Calculated properties

compound	space group	case	theory	remark	result
(100) RuNiBaGe$_2$ surface	I-4m2	thickness t = 8.1 Å	DFT (r2SCAN)	-	DOS within ~0.2 eV of E$_F$ 0.495 states/eV per atom
Ti4AlGeN2	P-6m2	(11-20) surface, 4.5 Å film	DFT (PBEsol)	-	DOS within ~0.2 eV of E$_F$ 0.720 states/eV per atom
InAgZr$_2$	P4/mmm	-	DFT (PBEsol)	-	DOS within ~0.2 eV of E$_F$ 0.762 states/eV per atom; mean Fermi speed 4.020 10⁵ m/s; G$_{VRH}$ 46.02 GPa; Young's modulus E in the Hill approximation 121.4 GPa; elastic modulus C$_{11}$ 149.1 GPa; elastic modulus C$_{12}$ 81.85 GPa
(100) Ga$_2$Sc$_2$La surface	I4/mmm	thickness t = 4.4 Å	rMS-RPBEl	-	DOS within ~0.2 eV of E$_F$ 1.105 states/eV per atom
(0001) AlCuW surface	P3$_1$12	thickness t = 4.2 Å	hybrid DFT (HSE06)	-	DOS within ~0.2 eV of E$_F$ 0.696 states/eV per atom
(101) CoCr$_2$B$_2$ surface	P4/mbm	thickness t = 7.8 Å	DFT (r2SCAN)	-	DOS within ~0.2 eV of E$_F$ 0.523 states/eV per atom; near-E$_F$ spin polarization 48.04 %; maximum local spin moment 3.127 Bohr magnetons
W$_5$Nb$_4$	I4/mmm	-	r2SCAN+D3(BJ)-ATM	-	DOS within ~0.2 eV of E$_F$ 0.565 states/eV per atom
U2Ir2Sn	P4/mbm	(100) surface, 11.4 Å film	PBEsol+SOC	doubtful	DOS within ~0.2 eV of E$_F$ 2.125 states/eV per atom; maximum local spin moment 1.732 Bohr magnetons; largest magnitude of the atomic orbital moment μ$_L$ 2.236 Bohr magnetons
(001) Al$_6$Ga$_2$Co surface	Immm	thickness t = 6.2 Å	DFT-LDA	-	DOS within ~0.2 eV of E$_F$ 0.424 states/eV per atom
(110) GaFe$_8$ surface	I4/mmm	thickness t = 17.9 Å	DFT (PBEsol)	-	DOS within ~0.2 eV of E$_F$ 1.065 states/eV per atom; near-E$_F$ spin polarization -0.94 %; maximum local spin moment 2.464 Bohr magnetons
(111) Rh$_6$Mn$_2$B surface	Fm-3m	thickness t = 4.5 Å	DFT (r2SCAN)	-	DOS within ~0.2 eV of E$_F$ 1.214 states/eV per atom; near-E$_F$ spin polarization 3.61 %; maximum local spin moment 4.274 Bohr magnetons
GaPdSc	P-6m2	-	DFT (r2SCAN)	-	DOS within ~0.2 eV of E$_F$ 0.544 states/eV per atom; mean Fermi speed 4.690 10⁵ m/s
Co5CuGa4	P4/mmm	(110) surface, 6.0 Å film	HSE12s	-	DOS within ~0.2 eV of E$_F$ 0.210 states/eV per atom; near-E$_F$ spin polarization 20.36 %; maximum local spin moment 1.916 Bohr magnetons
(100) PtCo$_2$ surface	Pnma	thickness t = 10.3 Å	DFT (PBEsol)	-	DOS within ~0.2 eV of E$_F$ 1.094 states/eV per atom; near-E$_F$ spin polarization -62.94 %; maximum local spin moment 1.983 Bohr magnetons
Pd$_4$TaMg$_3$	P4/mmm	-	hybrid DFT (HSE06)	-	DOS within ~0.2 eV of E$_F$ 0.376 states/eV per atom
(100) AlGaPd surface	I4mm	thickness t = 6.7 Å	HISS	-	DOS within ~0.2 eV of E$_F$ 0.348 states/eV per atom
Ta2Pt4Ni3	-	(001) film, about 8 Å thick (on the ordered crystal's own axes), with Cu for the outermost Ni	DFT (PBEsol)	-	DOS within ~0.2 eV of E$_F$ 0.819 states/eV per atom
(11-20) MoTaN$_2$ surface	P-3m1	thickness t = 8.6 Å	mBEEF	-	DOS within ~0.2 eV of E$_F$ 0.451 states/eV per atom
(110) Au$_2$PtLa$_8$ surface	C2/m	thickness t = 10.0 Å	BLYP	-	DOS within ~0.2 eV of E$_F$ 1.403 states/eV per atom
(11-20) Pd$_2$LaBaP$_2$ surface	P-3m1	thickness t = 4.2 Å	r2SCAN+SOC	doubtful	DOS within ~0.2 eV of E$_F$ 0.796 states/eV per atom
(11-20) AlPdSrBa surface	R3m	thickness t = 11.0 Å	HSE03	-	DOS within ~0.2 eV of E$_F$ 0.818 states/eV per atom
AlInCr$_4$C$_2$	P-6m2	-	BEEF-vdW	-	DOS within ~0.2 eV of E$_F$ 0.878 states/eV per atom
(010) In$_2$Pd$_8$La surface	P-1	thickness t = 12.3 Å	r2SCAN+SOC	-	DOS within ~0.2 eV of E$_F$ 0.391 states/eV per atom
Al$_2$Au$_2$Sr	-	(100) slab, approximately 9 Å thick, indexed in the ordered unit cell, with Ga on the outermost Al sites	DFT (r2SCAN)	-	DOS within ~0.2 eV of E$_F$ 0.643 states/eV per atom
(110) AgSc$_3$Mg$_4$ surface	P4/mmm	thickness t = 12.3 Å	DFT-LDA	-	DOS within ~0.2 eV of E$_F$ 1.058 states/eV per atom
Fe2PtNi	I4/mmm	(100) surface, 3.6 Å film	PBEsol+SOC	-	DOS within ~0.2 eV of E$_F$ 1.109 states/eV per atom; maximum local spin moment 3.032 Bohr magnetons; largest magnitude of the atomic orbital moment μ$_L$ 0.103 Bohr magnetons
(100) TaZrSi surface	P4/nmm	thickness t = 9.5 Å	vdW-DF3-opt2	-	DOS within ~0.2 eV of E$_F$ 0.874 states/eV per atom
HfNb2C3	P-3m1	(10-10) surface, 5.5 Å film	DFT-LDA	-	DOS within ~0.2 eV of E$_F$ 0.665 states/eV per atom
(110) SnVO$_4$ surface	I4$_1$md	thickness t = 4.6 Å	DFT (r2SCAN)	-	DOS within ~0.2 eV of E$_F$ 0.229 states/eV per atom; near-E$_F$ spin polarization -1.29 %; maximum local spin moment 0.024 Bohr magnetons
(10-10) SnZnRh$_4$Sc$_2$ surface	R-3m	thickness t = 6.4 Å	DFT (PBEsol)	-	DOS within ~0.2 eV of E$_F$ 0.480 states/eV per atom
Ta4Mo	I4/m	(100) surface, 7.3 Å film	r2SCAN+D3(BJ)	-	DOS within ~0.2 eV of E$_F$ 0.914 states/eV per atom
(110) Al$_2$RhTa surface	P4/mmm	thickness t = 4.1 Å	DFT (r2SCAN)	doubtful	DOS within ~0.2 eV of E$_F$ 0.595 states/eV per atom